{"compound": "ZrIrZnAl", "space_group": "F-43m", "method": "r2SCAN", "shortest Ir–Al distance [angstrom]": 2.74, "shortest Zr–Ir distance [angstrom]": 2.74, "shortest Zr–Zn distance [angstrom]": 2.74}
{"compound": "cubic Ag3 Bi1 O4", "space_group": "P-43n", "method": "HSE06", "calculated band gap in the presence of spin-orbit coupling [eV]": 0.00}
{"compound": "monoclinic Br4 C1 Cl1 Sc4", "space_group": "C2/m", "method": "r2SCAN+rVV10", "wavelength of the reflectance dip [nm]": 740, "reflectivity at the dip wavelength [%]": 23}
{"compound": "SrLaCuGe3", "space_group": "Fmmm", "method": "r2SCAN", "number of electrons in occupied 4s states per Ge atom": 1.4, "occupied Ge 4s band center relative to the Fermi level [eV]": -8.97, "number of electrons in occupied 4p states per Ge atom": 3.1, "occupied Ge 4p band center relative to the Fermi level [eV]": -2.94}
{"compound": "ZrNiRhAl", "space_group": "F-43m", "method": "r2SCAN", "L*": 70, "a* value": 3, "CIE b*": -4, "CIELAB chroma C*": 5}
{"compound": "cubic Ca1 Co1 H6 Rb1", "space_group": "F-43m", "method": "r2SCAN", "avg. Bader vol. (Rb) [Å^3]": 22.1, "avg. Bader vol. (Ca) [Å^3]": 15.3, "avg. Bader vol. (Co) [Å^3]": 11.2, "avg. Bader vol. (H) [Å^3]": 9.7}
{"compound": "rhombohedral Br6 Na2 Rb1 Sb1", "space_group": "R3", "method": "r2SCAN+rVV10", "electron density-of-states effective mass [m_e]": 9.1, "NC (300 K) [cm^-3]": 6.9e+20, "energy separation to the next conduction band [eV]": 0.03, "effective mass of holes [m_e]": 10, "mh* (DOS) [m_e]": 15, "Nv at 300 K [cm^-3]": 1.4e+21}
{"compound": "tetragonal Pt4 Rh1 V5", "space_group": "P4/mmm", "method": "r2SCAN", "compression modulus [GPa]": 224}
{"compound": "tetragonal Co5 Mg1 Ti4", "space_group": "P4/mmm", "method": "r2SCAN", "atomic volume [Å³/atom]": 13}
{"compound": "monoclinic O6 Pt1 Sr2 Y1", "space_group": "P21/c", "method": "r2SCAN", "slope of ln(magnetic moment) vs. ln(volume)": 0.10, "B [GPa]": 149}
{"compound": "hexagonal Al4 La1 Mg1", "space_group": "P6/mmm", "method": "r2SCAN", "unscreened Drude plasma energy [eV]": 4.49, "lowest principal unscreened plasma frequency [eV]": 2.54, "lowest bulk plasmon energy [eV]": 13.38, "Q_LSP (−ε′/ε″) at 633 nm": 0.44, "solar energy absorption of an opaque layer [%]": 31, "daylight transmittance of a 10 nm film [%]": 19}
{"compound": "monoclinic C12H10N2PtS2", "space_group": "C2/c", "method": "HSE06", "calculated minimum direct energy gap [eV]": 1.51, "calculated band gap in the presence of spin-orbit coupling [eV]": 1.52, "calculated Eg^dir (with SOC) [eV]": 1.52}